{"formula": "ScNi3", "sg": "P63/mmc", "xc": "DFT (r2SCAN)", "crystallographic density D_x [g/cc]": 7.12, "energy relative to competing phases [meV per atom]": -5, "E_coh per atom [eV per atom]": 4.89, "DOS at the Fermi level [per eV per atom]": 0.92}
{"formula": "rhombohedral yttrium oxide chloride", "xc": "r²SCAN+rVV10", "crystallographic density D_x [g/cc]": 4.05, "energy relative to competing phases [meV per atom]": -107, "E_coh per atom [eV per atom]": 6.34}
{"formula": "K2Pd3Sb", "sg": "R-3m", "xc": "DFT (r2SCAN)", "crystallographic density D_x [g/cc]": 6.66, "energy relative to competing phases [meV per atom]": -22, "E_coh per atom [eV per atom]": 3.13, "DOS at the Fermi level [per eV per atom]": 0.25}
{"formula": "Rh2O3", "sg": "R-3c", "xc": "DFT (r2SCAN)", "crystallographic density D_x [g/cc]": 7.97, "energy relative to competing phases [meV per atom]": 7, "E_coh per atom [eV per atom]": 4.77, "experiment": "density = 8.2 g/cm³ (hexagonal, 298 K)"}
{"formula": "MgAl2SiO6", "sg": "R3", "xc": "DFT (r2SCAN)", "crystallographic density D_x [g/cc]": 3.96, "energy relative to competing phases [meV per atom]": 111, "E_coh per atom [eV per atom]": 6.13}
{"formula": "CaZnOSe", "sg": "P63mc", "xc": "DFT (r2SCAN)", "crystallographic density D_x [g/cc]": 4.45, "energy relative to competing phases [meV per atom]": 24, "E_coh per atom [eV per atom]": 4.24}
{"formula": "LaRhSi", "sg": "I41md", "xc": "DFT (r2SCAN)", "crystallographic density D_x [g/cc]": 6.86, "E_coh per atom [eV per atom]": 5.67, "DOS at the Fermi level [per eV per atom]": 0.594}
{"formula": "BaAg2Ge2", "sg": "I4/mmm", "xc": "DFT (PBE)", "crystallographic density D_x [g/cc]": 7.04, "energy relative to competing phases [meV per atom]": -18, "E_coh per atom [eV per atom]": 3.23, "DOS at the Fermi level [per eV per atom]": 0.37}
{"formula": "Y2CuO2Br3", "sg": "P21/m", "xc": "r²SCAN+rVV10", "crystallographic density D_x [g/cc]": 4.92, "energy relative to competing phases [meV per atom]": 39, "E_coh per atom [eV per atom]": 5.37}
{"formula": "potassium hexafluoroplatinate (K2PtF6)", "sg": "Pnma", "xc": "r²SCAN+rVV10", "crystallographic density D_x [g/cc]": 4.48, "E_coh per atom [eV per atom]": 3.86}
{"formula": "MnBrCl", "sg": "P2/m", "xc": "r²SCAN+rVV10", "crystallographic density D_x [g/cc]": 3.83, "energy relative to competing phases [meV per atom]": 4, "E_coh per atom [eV per atom]": 3.52}
{"formula": "Cu6ZnSn", "sg": "P-6m2", "xc": "DFT (r2SCAN)", "crystallographic density D_x [g/cc]": 9.05, "energy relative to competing phases [meV per atom]": 38, "E_coh per atom [eV per atom]": 3.50, "DOS at the Fermi level [per eV per atom]": 0.33}
{"formula": "Tl3GaS3", "sg": "P21/c", "xc": "optB86b-vdW", "crystallographic density D_x [g/cc]": 6.91, "energy relative to competing phases [meV per atom]": 19}
{"formula": "K2YNpO6", "sg": "Fm-3m", "xc": "DFT (r2SCAN)", "crystallographic density D_x [g/cc]": 5.37, "energy relative to competing phases [meV per atom]": 10, "E_coh per atom [eV per atom]": 5.59}
{"formula": "Ta2Se3", "sg": "P-6m2", "case": "no spin", "xc": "r²SCAN+rVV10", "crystallographic density D_x [g/cc]": 9.37, "E_coh per atom [eV per atom]": 5.83, "DOS at the Fermi level [per eV per atom]": 0.196, "experiment": "Ta2Se3 (Mo2S3 type, P21/m): density = 10.04 g/cm³ (X-ray density, X-ray diffraction)"}
{"formula": "BaPdPb", "sg": "Pnma", "xc": "DFT (r2SCAN)", "crystallographic density D_x [g/cc]": 8.86, "E_coh per atom [eV per atom]": 3.65, "DOS at the Fermi level [per eV per atom]": 0.28}